DFT results

compound & symmetry & functional & remark & CeHg–SrHg mixing energy (Pm-3m endmembers as reference) [meV/atom] \\
\hline
SrCeHg2 & P4/mmm & PET-OMat-S (machine-learned potential) & doubtful: the cell and its end members may not have kept one structure & 24 \\
cubic SrCe$_{3}$Hg$_{4}$ & Im-3m, no. 229 & HISS & doubtful: it includes the strain energy of another functional's geometry & 40.11 \\
Sr3CeHg4 & Im-3m & DFT-LDA & doubtful: it includes the strain energy of another functional's geometry & 8.768 \\